Computed values

crystal; symmetry; case; method; remark; result
Zr6Mn7 (10-11) surface; R-3m; 4.2 Å thick film; HISS; -; density of states within about 0.2 eV of the Fermi level 0.659 states/eV per atom
Pd2AgZn6; P-62m; (10-10) surface, 6.4 Å film; DFT (PBEsol); -; density of states within about 0.2 eV of the Fermi level 0.393 states/eV per atom
La2NiAl4Ge2; I4/mmm; (100) surface, 4.2 Å film; HISS+SOC; -; density of states within about 0.2 eV of the Fermi level 0.433 states/eV per atom
Ca9In4 (101) surface; I4/m; 9.8 Å thick film; r2SCAN meta-GGA; -; density of states within about 0.2 eV of the Fermi level 0.672 states/eV per atom
Ca6ZnAl; I4/mmm; (100) surface, 10.5 Å film; r2SCAN+rVV10; -; density of states within about 0.2 eV of the Fermi level 0.716 states/eV per atom
CrRh; P4/mmm; (110) surface, 11.1 Å film; v2-sregTM; -; "density of states within about 0.2 eV of the Fermi level 1.279 states/eV per atom; spin polarisation near the Fermi level 38.10 %; largest spin moment on one atom 3.436 μB"
Hf2TaMoSi2 (100) surface; Pmn21; 7.0 Å thick film; DFT-LDA; -; density of states within about 0.2 eV of the Fermi level 0.708 states/eV per atom
Pd3Au; I4/mmm; (100) surface, 7.9 Å film; r2SCAN+SOC; -; density of states within about 0.2 eV of the Fermi level 1.506 states/eV per atom
CaIn3Bi2 (001) surface; C2/c; 13.2 Å thick film; r2SCAN+SOC; -; density of states within about 0.2 eV of the Fermi level 0.356 states/eV per atom
Nb2TiMoC4; I-4m2; (100) surface, 6.6 Å film; HSE06 hybrid DFT; -; density of states within about 0.2 eV of the Fermi level 0.387 states/eV per atom
RhPt2Bi4 (001) surface; C2/m; 12.1 Å thick film; MS1; -; density of states within about 0.2 eV of the Fermi level 0.576 states/eV per atom
Sc4PtCu2Ga; R-3m; (10-10) surface, 6.6 Å film; HSE06 hybrid DFT; -; density of states within about 0.2 eV of the Fermi level 0.459 states/eV per atom
Nb5W4 (110) surface; I4/mmm; 13.7 Å thick film; r2SCAN+SOC; -; density of states within about 0.2 eV of the Fermi level 0.854 states/eV per atom
IrNi3; P4/mmm; -; HISS; doubtful: the cells may be in different spin or electronic states, so their differences needn't come from the stated change; "density of states within about 0.2 eV of the Fermi level 0.477 states/eV per atom; spin polarisation near the Fermi level -50.15 %; largest spin moment on one atom 1.034 μB"
MgAg5Ga6 (010) surface; C2/m; 13.2 Å thick film; r2SCAN meta-GGA; -; density of states within about 0.2 eV of the Fermi level 0.340 states/eV per atom
TiNb2Zn6 (10-10) surface; P6/mmm; 18.9 Å thick film; r2SCAN meta-GGA; -; density of states within about 0.2 eV of the Fermi level 0.631 states/eV per atom
AmCl3; P63/m; (10-10) surface, 12.7 Å film; GAM; doubtful; "density of states within about 0.2 eV of the Fermi level 1.697 states/eV per atom; spin polarisation near the Fermi level 100 %"
ScZrRh2 (110) surface; Fm-3m; 9.1 Å thick film; HSEsol; -; density of states within about 0.2 eV of the Fermi level 0.386 states/eV per atom
HfZrCoAs; -; (100) film, about 10 Å thick (on the ordered crystal's own axes); DFT (PBEsol); -; density of states within about 0.2 eV of the Fermi level 0.755 states/eV per atom
MoPt2Si2Ge (010) surface; Pmc21; 9.3 Å thick film; r2SCAN+D3(BJ)-ATM+SOC; -; density of states within about 0.2 eV of the Fermi level 0.472 states/eV per atom
WPd3Cu2; P4/mmm; -; HSE06 hybrid DFT; -; density of states within about 0.2 eV of the Fermi level 0.430 states/eV per atom
Pt2NiAl4; R-3m; (10-10) surface, 6.0 Å film; DFT-LDA; -; density of states within about 0.2 eV of the Fermi level 0.427 states/eV per atom
Ti5Co (10-10) surface; P63/mmc; 14.1 Å thick film; BEEF-vdW; -; density of states within about 0.2 eV of the Fermi level 1.242 states/eV per atom
TiIrZn2 (110) surface; F-43m; 10.8 Å thick film; HSE06 hybrid DFT; doubtful: the cell's symmetry or starting geometry may have kept it from a lower structure; density of states within about 0.2 eV of the Fermi level 0.458 states/eV per atom